Computed values

formula  symmetry  system  theory  result  experiment
hcp elemental magnesium  P63/mmc  (10-10) face, film thickness 16.5 Å  EAM (force field)  surface energy 0.38 J/m2  Mg (P63/mmc): mean surface energy 0.79 J/m²
Ta7NbC2N2  Pm  -  DFT (r2SCAN)  mean distance from Nb to its 3 nearest neighbours 2.199 Å; mean distance from Ta to its 3 nearest neighbours 2.176 Å  -